r²SCAN on HSE06 geometries predicts that B on Al's site next to Y on Al's site in wurtzite AlN (space group P63mc) (charge +1, spin 1/2, about Cs symmetry, nucleus: N with 4 Al at 1.86 to 1.89 Å, 2.92 Å from the atom with the most spin, mean of 2 alike) (remark: in a test radical the isotropic part was over 25% off the all-electron value) has a ¹⁴N Fermi contact hyperfine constant of 4.50 MHz and a ¹⁴N anisotropic hyperfine constant b (A∥ = a + 2b) of 2.95 MHz.